Ce$_{2}$NiRh$_{3}$ (space group R-3m) / r2SCAN / maximum magnetic moment on an individual atom 0.73 Bohr magnetons / magnetic polarization J 0.16 T / abs((N_↑ − N_↓)/(N_↑ + N_↓)) at E$_{F}$ 54 % / energy by which FM order is favored over the best competing order 10 meV per magnetic atom
CuRh$_{3}$Sr$_{2}$ (space group R-3m) / r2SCAN (remark: the magnetic order is undecided) / maximum magnetic moment on an individual atom 0.41 Bohr magnetons / magnetic polarization J 0.00 T / abs((N_↑ − N_↓)/(N_↑ + N_↓)) at E$_{F}$ 0.00 % / energy by which FM order is favored over the best competing order -2 meV per magnetic atom
GeMn$_{2}$Ni$_{2}$Si (space group Pmc2$_{1}$) / r2SCAN / maximum magnetic moment on an individual atom 3.34 Bohr magnetons / magnetic polarization J 0.98 T / abs((N_↑ − N_↓)/(N_↑ + N_↓)) at E$_{F}$ 28 % / energy by which FM order is favored over the best competing order 39 meV per magnetic atom
CaFeSi (space group P4/nmm) / r2SCAN / maximum magnetic moment on an individual atom 2.56 Bohr magnetons / magnetic polarization J 0.00 T / abs((N_↑ − N_↓)/(N_↑ + N_↓)) at E$_{F}$ 0.00 % / energy by which FM order is favored over the best competing order -152 meV per magnetic atom
Gd$_{5}$Pd$_{2}$Sb (space group I4/mcm) / r2SCAN / maximum magnetic moment on an individual atom 7.36 Bohr magnetons / magnetic polarization J 2.17 T / abs((N_↑ − N_↓)/(N_↑ + N_↓)) at E$_{F}$ 43 % / energy by which FM order is favored over the best competing order 13 meV per magnetic atom
Mo$_{2}$Ni$_{3}$O$_{11}$Se (space group P-1) / r2SCAN+U (remark: the magnetic order is undecided) / maximum magnetic moment on an individual atom 1.69 Bohr magnetons / magnetic polarization J 0.35 T / energy by which FM order is favored over the best competing order -1 meV per magnetic atom
Ba2AlCr2F11 (space group P32) / r2SCAN+U / maximum magnetic moment on an individual atom 3.07 Bohr magnetons / magnetic polarization J 0.00 T / energy by which FM order is favored over the best competing order -8 meV per magnetic atom
MnRu$_{3}$ (space group P6$_{3}$/mmc) / r2SCAN / maximum magnetic moment on an individual atom 3.27 Bohr magnetons / magnetic polarization J 0.25 T / abs((N_↑ − N_↓)/(N_↑ + N_↓)) at E$_{F}$ 5 % / energy by which FM order is favored over the best competing order 171 meV per magnetic atom
CeCrSbO6 (space group P-31c) / r2SCAN+U (remark: the magnetic order is undecided) / maximum magnetic moment on an individual atom 2.39 Bohr magnetons / magnetic polarization J 0.00 T / energy by which FM order is favored over the best competing order -1 meV per magnetic atom
Al$_{4}$Gd$_{3}$O$_{12}$Sm (space group Pm) / r2SCAN (remark: 4f moments left out; the magnetic order is undecided) / maximum magnetic moment on an individual atom 6.87 Bohr magnetons / magnetic polarization J 0.39 T / energy by which FM order is favored over the best competing order -2 meV per magnetic atom
LaO$_{8}$RuSr$_{3}$Zn (space group Amm2) / r2SCAN+rVV10 (remark: the magnetic order is undecided) / maximum magnetic moment on an individual atom 1.51 Bohr magnetons / magnetic polarization J 0.00 T / energy by which FM order is favored over the best competing order -7 meV per magnetic atom
Ba$_{16}$Mn$_{7}$O$_{32}$Sn (space group C2/m) / r2SCAN+U (remark: the magnetic order is undecided) / maximum magnetic moment on an individual atom 2.64 Bohr magnetons / magnetic polarization J 0.04 T / energy by which FM order is favored over the best competing order -23 meV per magnetic atom
Ba$_{2}$IrNi$_{2}$ (space group R-3m) / r2SCAN+rVV10 (remark: the magnetic order is undecided) / maximum magnetic moment on an individual atom 0.04 Bohr magnetons / magnetic polarization J 0.06 T / abs((N_↑ − N_↓)/(N_↑ + N_↓)) at E$_{F}$ 19 %
CuTe$_{31}$Zr$_{32}$ (space group Cm) / r2SCAN (remark: the magnetic order is undecided) / maximum magnetic moment on an individual atom 0.28 Bohr magnetons / magnetic polarization J 0.00 T / abs((N_↑ − N_↓)/(N_↑ + N_↓)) at E$_{F}$ 0.00 % / energy by which FM order is favored over the best competing order -3 meV per magnetic atom
O$_{4}$PtV (space group I4$_{1}$md) / r2SCAN / maximum magnetic moment on an individual atom 0.84 Bohr magnetons / magnetic polarization J 0.00 T / energy by which FM order is favored over the best competing order -6 meV per magnetic atom
Al$_{8}$In$_{23}$P$_{32}$Ti (space group P-42m) / r2SCANh (remark: the magnetic order is undecided) / maximum magnetic moment on an individual atom 0.78 Bohr magnetons / magnetic polarization J 0.01 T
FeNiO$_{12}$V$_{4}$ (space group C2) / r2SCAN+U (remark: the magnetic order is undecided) / maximum magnetic moment on an individual atom 3.43 Bohr magnetons / magnetic polarization J 0.29 T / energy by which FM order is favored over the best competing order 0.0 meV per magnetic atom
B$_{2}$Gd$_{2}$GeO$_{8}$ (space group P2$_{1}$/c) / r2SCAN (remark: the magnetic order is undecided) / maximum magnetic moment on an individual atom 6.88 Bohr magnetons / magnetic polarization J 0.00 T / energy by which FM order is favored over the best competing order -1 meV per magnetic atom
half-Heusler CoMnSb (space group F-43m) / r2SCAN / maximum magnetic moment on an individual atom 3.68 Bohr magnetons / magnetic polarization J 0.73 T / abs((N_↑ − N_↓)/(N_↑ + N_↓)) at E$_{F}$ 68 % / energy by which FM order is favored over the best competing order 9 meV per magnetic atom; vs lab value: saturation moment per atom 1.33 μB (C1b)
Co$_{3}$GeNi$_{8}$O$_{32}$P$_{8}$ (space group P1) / r2SCAN+U (remark: the magnetic order is undecided) / maximum magnetic moment on an individual atom 2.63 Bohr magnetons / magnetic polarization J 0.02 T / energy by which FM order is favored over the best competing order -4 meV per magnetic atom
Sr3AuZr4(AsO4)8 (space group P1) / PBEsol (remark: the magnetic order is undecided) / maximum magnetic moment on an individual atom 0.45 Bohr magnetons / magnetic polarization J 0.02 T / energy by which FM order is favored over the best competing order 0.0 meV per magnetic atom
A15 IrTi$_{3}$ / r2SCAN+rVV10 / maximum magnetic moment on an individual atom 0.33 Bohr magnetons / magnetic polarization J 0.06 T / abs((N_↑ − N_↓)/(N_↑ + N_↓)) at E$_{F}$ 1 % / energy by which FM order is favored over the best competing order -4 meV per magnetic atom
Ba$_{16}$Hf$_{7}$O$_{32}$Ru (space group P4/mmm) / PBE0 (remark: the magnetic order is undecided) / maximum magnetic moment on an individual atom 1.15 Bohr magnetons / magnetic polarization J 0.03 T
MnO$_{4}$Pr (space group P2$_{1}$/c) / r2SCAN+rVV10 (remark: 4f moments left out; the magnetic order is undecided) / maximum magnetic moment on an individual atom 1.47 Bohr magnetons / magnetic polarization J 0.29 T / energy by which FM order is favored over the best competing order -1 meV per magnetic atom
Au$_{12}$Bi$_{16}$CeLa$_{11}$ (space group P-4) / HSEsol / maximum magnetic moment on an individual atom 1.01 Bohr magnetons / magnetic polarization J 0.01 T
olivine-type Mn$_{2}$S$_{4}$Si (space group Pnma) / r2SCAN / maximum magnetic moment on an individual atom 4.34 Bohr magnetons / magnetic polarization J 0.00 T / energy by which FM order is favored over the best competing order -64 meV per magnetic atom
CoRu$_{3}$Y$_{2}$ (space group R-3m) / r2SCAN+rVV10 / maximum magnetic moment on an individual atom 1.57 Bohr magnetons / magnetic polarization J 0.10 T / abs((N_↑ − N_↓)/(N_↑ + N_↓)) at E$_{F}$ 29 % / energy by which FM order is favored over the best competing order 28 meV per magnetic atom
pyroxene Ge$_{2}$MnO$_{6}$Sr / r2SCAN+U / maximum magnetic moment on an individual atom 4.25 Bohr magnetons / magnetic polarization J 0.00 T / energy by which FM order is favored over the best competing order -5 meV per magnetic atom
Cs$_{2}$F$_{6}$Nb (space group P-3m1) / r2SCAN (remark: the magnetic order is undecided) / maximum magnetic moment on an individual atom 0.49 Bohr magnetons / magnetic polarization J 0.00 T / energy by which FM order is favored over the best competing order -1 meV per magnetic atom
CaY5In3 (space group P63/mcm) / r2SCAN (remark: the magnetic order is undecided) / maximum magnetic moment on an individual atom 0.31 Bohr magnetons / magnetic polarization J 0.08 T / abs((N_↑ − N_↓)/(N_↑ + N_↓)) at E$_{F}$ 59 % / energy by which FM order is favored over the best competing order 2 meV per magnetic atom
LaN$_{2}$Zr$_{2}$ (space group Immm) / r2SCAN / maximum magnetic moment on an individual atom 0.11 Bohr magnetons / magnetic polarization J 0.00 T / abs((N_↑ − N_↓)/(N_↑ + N_↓)) at E$_{F}$ 0.00 % / energy by which FM order is favored over the best competing order -18 meV per magnetic atom
CaNi$_{3}$Sb$_{2}$ (space group C2/m) / r2SCAN (remark: the magnetic order is undecided) / maximum magnetic moment on an individual atom 0.39 Bohr magnetons / magnetic polarization J 0.00 T / abs((N_↑ − N_↓)/(N_↑ + N_↓)) at E$_{F}$ 0.00 % / energy by which FM order is favored over the best competing order -2 meV per magnetic atom